DFT results

intact O2 molecule in the interstitial space of amorphous In–Ga–Zn oxide (In/Ga/Zn = 10/1/1), for EF at the CB minimum and a reservoir of O2 gas, at the edge of a void where it settles at charge 0 as triplet O2 with a 2.49 Å O–Zn bond, the remaining O having zero metal coordination; HSE06 (remark: a learned potential made the glass; not checked against measurements, and a related check on crystals missed; without dispersion; one site in one model); formation energy of the defect in the 0 charge state: 1.05 eV
interstitial H in non-crystalline InGaZnO4, site mean, EF set to the CBM, μ = ½E(H2); HISS (remark: a learned potential made the glass; not checked against measurements; some of its traps are shallow in r2SCAN, and may ionise in a larger cell); formation energy of the defect in the -1 charge state: 0.45 eV
fluorine interstitial defect in amorphous In-Ga-Zn oxide of metal composition In:Ga:Zn = 1:1:4, site mean, EF set to the CBM, μ = ½E(F2); HSE06 (relaxed in HSE06) (remark: a learned potential made the glass; not checked against measurements); formation energy of the defect in the -1 charge state: -3.13 eV
interstitial Cl in amorphous In-Ga oxide (In:Ga = 1:2), at a site where it rests at charge -1 as a chloride ion, with Cl bonded to In at 2.53 Å, In at 2.53 Å, In at 2.71 Å, Fermi level at the conduction band minimum, against ½Cl2; r²SCAN (remark: a learned potential made the glass; not checked against measurements; one site in one model; includes a lasting rearrangement of the glass); formation energy of the defect in the -1 charge state: -0.51 eV